- OH-terminated amorphous SiO2 (4.1 OH nm⁻²), reaction Ru(C6H6)(chd) → Ru(C6H6)* + chd (Ru(C6H6)(chd) = (benzene)(1,3-cyclohexadiene)ruthenium) at a full inhibitor layer of (dimethylamino)trimethylsilane (bound by SiMe3(NMe2) + H* → SiC3H9* + C2H7N; 2.8 per nm²), 1.45 nm² cell, gas at 10 Pa: transition-state theory on optB88-vdW//r²SCAN+rVV10 (remark: not checked against measurements; a higher saddle may lie on the way; a spectator ligand has slipped on or left its metal; from a constrained structure, not a true saddle; one patch of a glass that a learned potential made; the constraint may raise the top; the slab has a lower form; the true top may be higher; with estimated vibrations) log10 of the net rate per site in s⁻¹, ignoring competing reactions (150 °C) -44.0, log10 of the net rate per site in s⁻¹, ignoring competing reactions (250 °C) -35.8, log10 of the net rate per site in s⁻¹, ignoring competing reactions (350 °C) -30.3
- IGZO (P2/m, #10), Zn vacancy, Ga and Zn ordered in rows, charge +1, spin 1/2, about C1 symmetry, nucleus: O with 1 O at 1.32 Å and 1 In at 2.37 Å, part of the defect and with the most spin: PBEsol on HSE06 geometries (remark: the state is in doubt) isotropic ¹⁷O hyperfine coupling a -29.9 MHz, axial ¹⁷O hyperfine coupling b (A∥ = a + 2b) -80.2 MHz, quadrupole coupling eQVzz/h of ¹⁷O 16.3 MHz, net spin on the atom (in its Voronoi cell) 0.480 electrons
- unsupported 6-cation-layer (100) slab cleaved from ferroelectric o-ZrO2 (Pca21), polar axis c, at -3% biaxial strain, bare: one-shot HSE06 on r²SCAN+rVV10 orbitals and geometries (remark: not checked against measurements; the k-mesh can miss a band edge) electron affinity (from the bulk band edge, mean of both faces) 3.19 eV
- monoclinic hafnium oxide, O-site S, on the O site with 3 Hf neighbours at a mean 2.08 Å, net spin 1 μB at charge +1 and 0 μB at charge 0: HISS (remark: it has rearranged away from the named sites; one charge is never the lowest (negative U); the host also self-traps holes; such values missed their lab check) vertical emission energy if radiative (hole capture at charge 0) 0.88 eV, vertical photoionization energy (hole release from charge +1) 3.59 eV
- cyclo[C(CH2CH3)(O)CCHCHCH]_ad + O_ad → cyclo[C(CH2CH3)(O)CCCHCH]_ad + OH_ad on the (10-15) surface of Ru: rev-vdW-DF2 (remark: not checked against measurements) reaction energy (each species adsorbed separately) 0.18 eV
- adsorbed SiCl4 on W(110): detailed balance with unit sticking on rev-vdW-DF2 (remark: this method missed its lab check on binding energies) log10 of the desorption rate constant in s⁻¹ (200 °C) 10.1, log10 of the desorption rate constant in s⁻¹ (300 °C) 11.0, log10 of the desorption rate constant in s⁻¹ (400 °C) 11.6
- gas-phase reaction SiH3OCH(CH3)2 → CH3C(CH3)O + SiH4: optB88-vdW//PBE0-D3(BJ) (remark: not checked against measurements) reaction enthalpy at 298 K 119.9 kJ/mol
- C2H5* → CH3CH* + H* on N/Ti-terminated TiN(100): rev-vdW-DF2 (remark: this method missed its lab check) activation barrier from the adsorbed reactant 1.85 eV
- gaseous Mo(dmae)⁻, quintet, rearranged, anion of: (2-dimethylaminoethoxo)molybdenum: r²SCAN-D4//ωB97X-D3(BJ) (remark: a ground state's spin is unsure) electronic energy of the septet relative to the quintet -0.11 eV
- symmetric Σ17 (530) tilt boundary about [001] in diamond-structured Si: r²SCAN (remark: not checked against measurements) work of separation to the crystal's plain, relaxed faces 2.62 J/m², work of cleaving the perfect crystal on the boundary's planes 3.26 J/m²
- dissociation of adsorbed SiH2CH3 into adsorbed SiHCH3 and an adsorbed H atom on Si-terminated PtSi(011) (axes b < a < c): rev-vdW-DF2 (remark: this method missed its lab check) activation barrier from the adsorbed reactant 0.65 eV
- BaTiO3 (perovskite, 8 f.u. cell, 5 Ca in place of Ba), one quasi-random cell, stress-free, space group Pmm2, pseudocubic axes a ≤ b ≤ c: GGA-PBEsol (remark: the same calculation in PBEsol on the r2SCAN+rVV10 structure missed its lab check) optical permittivity along a 6.03, optical permittivity along b 6.04, optical permittivity along c 5.35
- zinc-blende-type Al0.67Sc0.33N alloyed with Gd at a cation fraction of 8.33%, stress-free, one quasi-random Al28Sc16Gd4N48 cell: r²SCAN+rVV10 (remark: not checked against measurements) lattice constant a 4.607 Å
- oxygen substituting for boron next to an adsorbed hydrogen atom in suspended monolayer h-BN: HSE (remark: such values missed their lab check) transition level above valence band (-1/-2) 6.52 eV, transition level relative to the vacuum level (-1/-2) -0.04 eV
- P42/nmc tetragonal ZrO2, Gd on 6.25% of cation sites, compensating O vacancies on 1.56% of O sites, clamped to the polar phase's (001) plane at -2% biaxial strain, in its own lowest orientation, one quasi-random Zr30Gd2O63 cell: HSE06 on r²SCAN+rVV10 geometries (remark: not checked against measurements; 4f levels left out) computed band gap (counting any defect levels) 5.6 eV
- bare Cu(111) slab, reaction HfCp(NMe2)3 → Hf(C5H5)(NMe2)2* + NMe2* (HfCp(NMe2)3 = (cyclopentadienyl)tris(dimethylamido)hafnium) at a full inhibitor layer of diethyl sulfide (bound by Et2S → C4H9S* + ½ H2; 2.7 per nm²), 1.48 nm² cell, gas at 10 Pa: transition-state theory on optB88-vdW//r²SCAN+rVV10 (remark: not checked against measurements; the inhibitors move aside, over an unknown barrier; the product can fall back, so it assumes a further step that takes 1 s; with estimated vibrations) log10 of the net rate per site in s⁻¹, ignoring competing reactions (150 °C) -35.7, log10 of the net rate per site in s⁻¹, ignoring competing reactions (250 °C) -32.1, log10 of the net rate per site in s⁻¹, ignoring competing reactions (350 °C) -29.7